DFT results

TaRuFeAl (F-43m), (110) surface, 12.7 Å film; r²SCAN+rVV10; calculated band-gap energy: 0.00 eV
InBN2 (I-42d, no. 122), (110) face, d_slab = 9.5 Å; LAK; calculated band-gap energy: 1.26 eV
RuZr5HfS (P1, no. 1); r²SCAN; calculated band-gap energy: 0.00 eV
PrNaO2 (I4_1/amd, no. 141); GGA-PBEsol; calculated band-gap energy: 0.00 eV
full-Heusler SnNi2Hf (Fm-3m, no. 225); HSE; calculated band-gap energy: 0.00 eV [measured: band gap = 0 eV (Heusler, a metal, no gap)]
AlInCu2S3Te (P1, no. 1); HSE; calculated band-gap energy: 1.82 eV
ScHfSn (P4/nmm), (100) surface, 8.4 Å film; HISS; calculated band-gap energy: 0.00 eV
alpha-molybdenum diboride, (11-20) face, d_slab = 4.5 Å; r²SCAN; calculated band-gap energy: 0.00 eV [measured: bulk MoB2 (hexagonal, P6/mmm): band gap = 0 eV (metallic, no gap)]
Tl2Ag2USe4 (C2/m, no. 12), (010) face, d_slab = 6.3 Å; LDA; calculated band-gap energy: 0.00 eV
Zr12Ir2TeSe3 (P-6); r²SCAN; calculated band-gap energy: 0.00 eV
V5Re6Si (Cmmm); r²SCAN; calculated band-gap energy: 0.00 eV
HgCd2Se2Te (P3m1, no. 156), (11-20) face, d_slab = 8.8 Å; vdW-DF3-opt1; calculated band-gap energy: 0.98 eV
SnAg2BaTe3Se (P1, no. 1); TASK; calculated band-gap energy: 0.65 eV
NaCsPo (P4/nmm, no. 129), (100) face, d_slab = 8.0 Å; HSE; calculated band-gap energy: 1.86 eV
CdMg5S6 (C2/m, no. 12); GGA-PBEsol; calculated band-gap energy: 1.98 eV
CuNiYMg (F-43m, no. 216), (110) face, d_slab = 11.4 Å; HSE; calculated band-gap energy: 0.00 eV